## ScWSi (P-62m)
r²SCAN results
remark: the magnetic order is undecided
net magnetization: 0.18 μB/atom

## Mg2HfIr5B2 (P4/mbm)
GGA-PBEsol results
net magnetization: 0.00 μB/atom

## potassium plumbite (K<sub>2</sub>PbO<sub>2</sub>) (P-1, #2)
r²SCAN results
net magnetization: 0.00 μB/atom

## GaCrSbO<sub>6</sub> (P4<sub>2</sub>nm, #102)
r2SCAN+U results
remark: the magnetic order is undecided
net magnetization: 0.00 μB/atom